Simulation summary

With r²SCAN+rVV10, we obtain for the reaction O-H* + Hf(MeCp)2Me2 → O-Hf(MeCp)2Me* + CH4 (Hf(MeCp)2Me2 = dimethylbis(methylcyclopentadienyl)hafnium) on O-terminated TiN(111) with 1 ML O on the sites of the next N layer and H on 1/3 of the O atoms (1.62 nm² cell) (remark: not checked against measurements) a reaction energy including product desorption, relative to the separated reactants of -1.90 eV.